{"formula": "monoclinic Cl₈ReTc", "sg": "#7", "xc": "r²SCAN+rVV10", "mass density [g/cc]": 3.96, "E_compound − E_competing phases [meV atom⁻¹]": 11, "cohesive energy (E_coh) [eV atom⁻¹]": 3.47}
{"formula": "tetragonal FeMn₃S₄", "sg": "#121", "xc": "r2SCAN meta-GGA", "computed band gap [eV]": 0.5}